Formula, Symmetry, Case, Method, Remark, Result
ethylbenzene-covered Ru(10-11), -, "1.59 nm² cell, PhEt: ethylbenzene", rev-vdW-DF2, -, work function of the adsorbate-covered surface at 2.5 per nm² 3.45 eV; Bader net charge per adsorbed species (mean) at 2.5/nm² -0.58 e
"In-Ga-Zn oxide (amorphous, 2:1:1 metal atomic ratio)", -, "Zn atom (bonded to 4 O; 2.63 Å from the defect) at interstitial H (charge -1; as a hydroxyl; nearest metals Ga at 2.3 Å, Ga at 2.4 Å, Zn at 2.6 Å, Zn at 2.6 Å and Zn at 2.6 Å)", r2SCAN, "not checked against measurements; a learned potential made the glass; it may ionize in a larger cell; metals trap two of the electrons, and in HSE06 such forms are almost never as stable as charge +1; without the cell's charged background, about 0.2 eV higher per unit of positive charge; with the core hole its sign may differ", "ΔEB(Zn 1s, initial state) with respect to the pristine-film Zn average 0.00 eV; ΔEB(Zn 1s, initial state) with respect to the same site in the defect-free cell 0.30 eV"
cobalt disilicide, -, "(335) face, fluorite structure, unreconstructed, terrace ending in a whole Si-Co-Si layer, vicinal to (111), second lowest-energy edge termination in PBEsol at midway chemical potentials, whose least coordinated atom is Si with 5 neighbours, stoichiometric", r2SCAN+rVV10 on rescaled PBEsol geometries, not checked against measurements, work function φ 5.0 eV
clean (110) facet of W, -, "reaction MoCl5 → MoCl4* + Cl* at a full inhibitor layer of diethyl sulfide (bound by Et2S → C2H5S* + C2H5*; 2.7 per nm²), 1.48 nm² cell", rev-vdW-DF2//r2SCAN+rVV10, "not checked against measurements; the inhibitors move aside, over an unknown barrier", "reaction energy before product desorption, relative to the separated reactants -2.84 eV"
the gas-phase dissociation SbMe → Sb + CH3, -, -, PBE0-D3(BJ)//ωB97X-D3(BJ), not checked against measurements, bond dissociation energy at 0 K 2.11 eV
YPdTl, P-62m, r2SCAN structure, PBEsol, -, mean Fermi velocity vF 4.16 ×10⁵ m/s
rutile TiO2 supercell (16 formula units) with 1 Ca and 2 Ta substituting for Ti atoms, -, "lowest arrangement found, stress-free, space group P1, the ideal rutile cell's axes a ≤ b, single domain at 0 K and fixed strain", LDA, "the same calculation in r2SCAN+rVV10 missed its lab check; the rutile cell can't hold a distortion that may lower it; functionals disagree on how polar it is; the cell is polar, so this may be a frozen ferroelectric's response; undoped rutile TiO2 comes out much too soft", isotropic average of the static dielectric tensor 275; a-axis static dielectric constant 282; b-axis static dielectric constant 256; εc(0) 285
low-density non-crystalline InGaZnO4 (mass density 5.53 g/cm³), -, "Zn atom (bonded to 5 O; 2.91 Å from the defect) at interstitial H (charge -1; as a hydroxyl; nearest metals Zn at 2.3 Å, In at 2.6 Å, Zn at 2.9 Å, In at 2.9 Å and Ga at 2.9 Å)", HSE06 on r2SCAN geometries, "such values missed their lab check; a learned potential made the glass; metals trap two of the electrons, and in HSE06 such forms are almost never as stable as charge +1", ⁶⁷Zn quadrupolar coupling constant C_Q 8.4 MHz
"SiO2(101) (α-cristobalite, single SiOH: 4.9 nm⁻²)", -, "C atom (in a molecule with no bond to the surface; bonded to 3 H and C; one of 2 alike) of intact adsorbed 3-hexyne, coverage 0.61 per nm²", r2SCAN+rVV10, -, C-H bond distance 1.09 angstrom; C-C bond distance 1.53 angstrom; z − z(top heavy atom of the adsorbate-free surface) 1.8 angstrom
amorphous In-Ga-Zn oxide (In:Ga:Zn = 2:2:1), -, "In atom (bonded to 5 O at 2.07 to 2.28 Å), defect-free, quenched sample 2", LAK on r2SCAN geometries, "such values missed their lab check, which had only other elements; a learned potential made the glass; the sign means little, as η is near 1", ¹¹⁵In nuclear quadrupole coupling constant (C_Q) -236 MHz
gaseous OF2⁻, -, "doublet, much stretched, anion of: oxygen difluoride", ωB97X-D3(BJ), -, harmonic vibrational frequency of mode 1 of 3 (ascending order) 129 1/cm; harmonic vibrational frequency of mode 2 of 3 (ascending order) 362 1/cm; harmonic vibrational frequency of mode 3 of 3 (ascending order) 948 1/cm
amorphous HfO2 with 6.7 OH per nm², -, "reaction C6H6N* + H2 → aniline + H* at a full inhibitor layer of aniline (bound by aniline + OH* → C6H6N* + H2O; 4.2 per nm²), 1.19 nm² cell", ωB97M-V//r2SCAN+rVV10, r2SCAN+rVV10 missed its lab check on layers' densities and losses; a lower path may exist; one patch of a glass that a learned potential made, barrier height measured from the adsorbed state 1.14 eV; ETS relative to the separated reactants 1.02 eV